## Gd-Au-Sn compound GdAuSn in P6₃mc, no. 186, (10-10) surface plane, 4.0 Å slab
hybrid DFT (HSE06) results
vacuum work function: 4.4 eV

## Pb2RuBiO6 in P21/c, (001) surface, 4.2 Å film
DFT (r2SCAN) results
remark: not the ground state
magnetic moment: 0.1 μB/atom

## HgZn3Se2Te2 in P3m1, In substituting for Zn (next to 4 Se), 1 in 12
r2SCAN+rVV10 results
remark: doubtful: the moment doesn't fit the electron count, so bands are partly filled on this k-mesh
cell spin magnetic moment: 0.666 Bohr magnetons
maximum local spin moment: 0.163 Bohr magnetons

## Ir₂Si (iridium silicide) in Pnma, no. 62, substitutional lithium on the silicon site (LiSi), 1/8 substitution
PET-OMAD-S (machine-learned potential) results
energy of substitution: 1.3 eV

## Sc2In3Ga3N8 in Cm, neutral In vacancy (site 2 of 3), 32-atom cell
r2SCAN+D3(BJ) results
cell spin magnetic moment: 3 Bohr magnetons
maximum local spin moment: 0.710 Bohr magnetons

## Ca-Ir-Sn compound CaIr₂Sn₂ in P4/nmm, no. 129, (110) surface plane, 4.4 Å slab
DFT (r2SCAN) results
vacuum work function: 3.8 eV

## LiTl2GaF6 in P-3m1, (11-20) surface, 5.9 Å film
HSEsol results
ionization potential: 8.0 eV

## lithium niobate-type TiMgO₃, substitutional cadmium on the titanium site (CdTi), 1/8 substitution
PBEsol+SOC results
cell spin magnetic moment: 1.998 Bohr magnetons
maximum local spin moment: 0.266 Bohr magnetons
max. abs. orbital moment on a single atom: 0.017 Bohr magnetons

## BiLaO₂Se in P2₁/m, no. 11
hybrid DFT (HSE06) results
volume per atom: 21 Å³ per atom

## Cs2SnBr4I2 in I4/mmm
hybrid DFT (HSE06) results
volume per atom: 42 Å³ per atom

## MgVO₃ (magnesium vanadium oxide) in Cmcm, no. 63, (110) surface plane, 14.0 Å slab
DFT (LDA) results
conduction band minimum below the vacuum level: 3.8 eV

## Sc5SeS4 in R-3m, Cl substituting for Se, 1 in 4
DFT (r2SCAN) results
density of states within about 0.4 eV of the Fermi energy: 0.533 states/eV per atom

## Ga2BAs3 in I-4m2
DFT-PBEsol results
volume per atom: 19 Å³ per atom

## SrSiO₃(010) slab in Pna2₁, no. 33, 5.6 Å slab
r2SCAN+D3(BJ)-ATM results
surface energy σ: 0.7 J m⁻²

## Mg-Rh-Bi compound Mg₃Rh₃Bi in R-3m, no. 166
hybrid DFT (HSE06) results
density of states within about 0.4 eV of the Fermi energy: 0.360 states/eV per atom

## Pt-Ni compound Pt₃Ni in Pmmm, no. 47, (110) surface plane, 6.6 Å slab
HSE12 results
vacuum work function: 5.2 eV